[G₀W₀@r²SCAN] monoclinic Lu2O3 (No. 12): calculated direct–fundamental quasiparticle gap difference (G₀W₀, electron–hole interaction neglected) = 0.00 eV
[G₀W₀@r²SCAN] α-Si3N4: calculated direct–fundamental quasiparticle gap difference (G₀W₀, electron–hole interaction neglected) = 0.07 eV
[G₀W₀@r²SCAN] YSiBrF4 (No. 11): calculated direct–fundamental quasiparticle gap difference (G₀W₀, electron–hole interaction neglected) = 0.00 eV
[G₀W₀@r²SCAN] MgHgS2 (No. 166): calculated direct–fundamental quasiparticle gap difference (G₀W₀, electron–hole interaction neglected) = 0.52 eV
[G₀W₀@r²SCAN] Tl2Ta4O11 (No. 15): calculated direct–fundamental quasiparticle gap difference (G₀W₀, electron–hole interaction neglected) = 0.06 eV
[G₀W₀@r²SCAN] C11H9BN2F4 (No. 1): calculated direct–fundamental quasiparticle gap difference (G₀W₀, electron–hole interaction neglected) = 0.05 eV
[G₀W₀@r²SCAN] Si3O6At (No. 12): calculated direct–fundamental quasiparticle gap difference (G₀W₀, electron–hole interaction neglected) = 0.00 eV
[G₀W₀@r²SCAN] CaHgTi2O6 (No. 146): calculated direct–fundamental quasiparticle gap difference (G₀W₀, electron–hole interaction neglected) = 0.00 eV